First-principles data

amorphous In-Ga-Zn-O (In:Ga:Zn = 2:1:1), O atom (bonded to 3 In; 3.16 Å from the defect) at an O vacancy holding one H (charge -1; as H on metal; the missing O was bonded to 3 In and 1 Zn; nearest metals Zn at 1.9 Å, In at 2.2 Å, In at 2.2 Å, In at 2.8 Å and Zn at 3.5 Å) | DFT-r2SCAN (remark: not checked against measurements; a learned potential made the glass; it may ionize in a larger cell; metals trap two of the electrons, and in HSE06 such forms are almost never as stable as charge +1; without the cell's charged background, about 0.2 eV higher per unit of positive charge; with the core hole its sign may differ) | ΔEB(O 1s, initial state) with respect to the pristine-film O average: -0.31 eV | initial-state O 1s core-level shift (CLS) from the same atom's binding energy in the pristine structure: 0.12 eV
InGaZnO4 (amorphous), O atom (bonded to 1 In, 1 Ga and 2 Zn; 3.39 Å from the defect) at an O vacancy holding one H (charge +1; as H on metal; the missing O was bonded to 1 In, 1 Ga and 1 Zn; nearest metals Ga at 1.7 Å, Zn at 2.1 Å, In at 2.3 Å, Zn at 2.8 Å and Zn at 3.0 Å) | DFT-r2SCAN (remark: not checked against measurements; a learned potential made the glass; without the cell's charged background, about 0.2 eV higher per unit of positive charge; with the core hole its sign may differ) | ΔEB(O 1s, initial state) with respect to the pristine-film O average: 0.38 eV | initial-state O 1s core-level shift (CLS) from the same atom's binding energy in the pristine structure: 0.12 eV
amorphous In-Ga oxide (In:Ga = 1:1), O atom (bonded to 3 In and 1 Ga; 2.85 Å from the defect) at interstitial H (charge -1; as H on metal; nearest metals Ga at 1.7 Å, In at 2.0 Å, Ga at 3.3 Å, In at 3.3 Å and In at 3.4 Å) | DFT-r2SCAN (remark: not checked against measurements; a learned potential made the glass; usually not the lowest form at this charge; without the cell's charged background, about 0.2 eV higher per unit of positive charge; with the core hole its sign may differ) | ΔEB(O 1s, initial state) with respect to the pristine-film O average: 0.25 eV | initial-state O 1s core-level shift (CLS) from the same atom's binding energy in the pristine structure: -0.16 eV
amorphous In-Zn-O with In:Zn = 1:2, O atom (bonded to 2 In and 2 Zn; 2.49 Å from the defect) at an O vacancy holding two H (charge 0; as two H on metals; the missing O was bonded to 2 In and 2 Zn; nearest metals Zn at 1.9 Å, In at 2.1 Å, In at 2.2 Å, Zn at 3.0 Å and Zn at 3.3 Å) | DFT-r2SCAN (remark: not checked against measurements; a learned potential made the glass; with the core hole its sign may differ) | ΔEB(O 1s, initial state) with respect to the pristine-film O average: -0.14 eV | initial-state O 1s core-level shift (CLS) from the same atom's binding energy in the pristine structure: -0.08 eV
amorphous In-Ga-Zn-O (In:Ga:Zn = 1:1:4), O atom (bonded to 2 In and 1 Zn; 2.78 Å from the defect) at an O vacancy holding one H (charge +1; as H on metal; the missing O was bonded to 1 In, 1 Ga and 2 Zn; nearest metals Ga at 1.9 Å, Zn at 2.0 Å, In at 2.5 Å, Zn at 2.6 Å and Zn at 3.3 Å) | DFT-r2SCAN (remark: not checked against measurements; a learned potential made the glass; without the cell's charged background, about 0.2 eV higher per unit of positive charge; with the core hole its sign may differ) | ΔEB(O 1s, initial state) with respect to the pristine-film O average: -0.44 eV | initial-state O 1s core-level shift (CLS) from the same atom's binding energy in the pristine structure: 0.29 eV
amorphous In-Ga-Zn-O (In:Ga:Zn = 1:3:2), O atom (bonded to 2 Ga and 1 Zn; 3.71 Å from the defect) at interstitial H (charge -1; as H on metal; nearest metals Zn at 1.6 Å, Ga at 1.8 Å, Zn at 2.8 Å, Zn at 2.9 Å and Ga at 2.9 Å) | DFT-r2SCAN (remark: not checked against measurements; a learned potential made the glass; usually not the lowest form at this charge; without the cell's charged background, about 0.2 eV higher per unit of positive charge; with the core hole its sign may differ) | ΔEB(O 1s, initial state) with respect to the pristine-film O average: -0.26 eV | initial-state O 1s core-level shift (CLS) from the same atom's binding energy in the pristine structure: 0.20 eV
Ga2O3 (amorphous), O atom (bonded to 3 Ga; 2.68 Å from the defect) at interstitial H (charge +1; as a hydroxyl; nearest metals Ga at 2.4 Å, Ga at 2.5 Å, Ga at 2.7 Å, Ga at 3.1 Å and Ga at 3.3 Å) | DFT-r2SCAN (remark: not checked against measurements; a learned potential made the glass; includes a lasting rearrangement of the glass; without the cell's charged background, about 0.2 eV higher per unit of positive charge; with the core hole its sign may differ) | ΔEB(O 1s, initial state) with respect to the pristine-film O average: -0.24 eV | initial-state O 1s core-level shift (CLS) from the same atom's binding energy in the pristine structure: -0.11 eV
amorphous In-Ga-Zn-O (In:Ga:Zn = 3:1:2), O atom (bonded to 1 In, 1 Ga and 1 Zn; 3.92 Å from the defect) at interstitial H (charge -1; as a hydroxyl; nearest metals In at 2.6 Å, In at 2.7 Å, In at 3.0 Å, In at 3.0 Å and In at 3.1 Å) | DFT-r2SCAN (remark: not checked against measurements; a learned potential made the glass; the structure isn't a minimum in HSE06; it may ionize in a larger cell; metals trap two of the electrons, and in HSE06 such forms are almost never as stable as charge +1; includes a lasting rearrangement of the glass; without the cell's charged background, about 0.2 eV higher per unit of positive charge; with the core hole its sign may differ) | ΔEB(O 1s, initial state) with respect to the pristine-film O average: -0.16 eV | initial-state O 1s core-level shift (CLS) from the same atom's binding energy in the pristine structure: -0.24 eV
amorphous Ga-Zn-O with Ga:Zn = 1:5, O atom (of a hydroxyl; neighbours Zn at 1.92 Å (which has 4 O), Zn at 2.07 Å (4 O), Zn at 2.09 Å (4 O); H at 0.997 Å; 1.0 Å from the defect) at interstitial H (charge +1; as a hydroxyl; nearest metals Zn at 2.3 Å, Zn at 2.4 Å, Zn at 2.5 Å, Zn at 2.7 Å and Zn at 3.0 Å) | DFT-r2SCAN (remark: not checked against measurements; a learned potential made the glass; without the cell's charged background, about 0.2 eV higher per unit of positive charge; with the core hole its sign may differ) | ΔEB(O 1s, initial state) with respect to the pristine-film O average: 1.03 eV | initial-state O 1s core-level shift (CLS) from the same atom's binding energy in the pristine structure: 1.33 eV
amorphous In-Ga-O with In:Ga = 1:5, O atom (bonded to 1 In and 2 Ga; 3.01 Å from the defect) at an O vacancy holding one H (charge +1; as H on metal; the missing O was bonded to 1 In and 3 Ga; nearest metals Ga at 2.0 Å, In at 2.3 Å, Ga at 2.4 Å, Ga at 2.9 Å and In at 3.6 Å) | DFT-r2SCAN (remark: not checked against measurements; a learned potential made the glass; without the cell's charged background, about 0.2 eV higher per unit of positive charge; with the core hole its sign may differ) | ΔEB(O 1s, initial state) with respect to the pristine-film O average: -0.09 eV | initial-state O 1s core-level shift (CLS) from the same atom's binding energy in the pristine structure: -0.07 eV
amorphous In-Ga-Zn-O (In:Ga:Zn = 1:3:6), O atom (bonded to 1 In, 1 Ga and 2 Zn; 3.00 Å from the defect) at an O vacancy holding two H (charge 0; as two H on metals; the missing O was bonded to 1 In, 1 Ga and 2 Zn; nearest metals Ga at 1.8 Å, Zn at 1.8 Å, Zn at 2.5 Å, In at 2.9 Å and Zn at 3.5 Å) | DFT-r2SCAN (remark: not checked against measurements; a learned potential made the glass; includes a lasting rearrangement of the glass; with the core hole its sign may differ) | ΔEB(O 1s, initial state) with respect to the pristine-film O average: 0.84 eV | initial-state O 1s core-level shift (CLS) from the same atom's binding energy in the pristine structure: 0.32 eV
amorphous In-Ga-Zn oxide (In:Ga:Zn = 5:1:3), O atom (bonded to 2 In and 1 Ga; 3.14 Å from the defect) at an O vacancy holding one H (charge +1; as H on metal; the missing O was bonded to 3 In and 1 Zn; nearest metals In at 1.9 Å, In at 2.5 Å, In at 2.5 Å, Zn at 2.6 Å and In at 3.3 Å) | DFT-r2SCAN (remark: not checked against measurements; a learned potential made the glass; includes a lasting rearrangement of the glass; without the cell's charged background, about 0.2 eV higher per unit of positive charge; with the core hole its sign may differ) | ΔEB(O 1s, initial state) with respect to the pristine-film O average: -0.46 eV | initial-state O 1s core-level shift (CLS) from the same atom's binding energy in the pristine structure: -0.12 eV